Calculated properties

According to r2SCAN meta-GGA, the (10-11) surface of Ca4Au2Ge (space group R-3m) (8.6 Å film) has a calculated Eg of 0.00 eV.

According to r2SCAN meta-GGA, neutral Ni on the Ru site (Ni(Ru)) in barium ruthenium nickel oxide Ba₃Ru₂NiO₉ (space group #164) (30-atom cell, μi = μi(pure element)) (remark: not the ground state) has an E_form of 2.64 eV.

At the GAM level, the (112̄0) surface of Co-Pd compound CoPd₃ (space group #166) (thickness t = 6.7 Å) shows a net magnetic moment μ of 0.74 Bohr magnetons per atom.

At the HSE06 hybrid DFT level, the melilite-type Y₂Be₂SiO₇ (100) surface (thickness t = 10.9 Å) shows a calculated smallest valence-to-conduction band gap at the same k-point of 5.560 eV.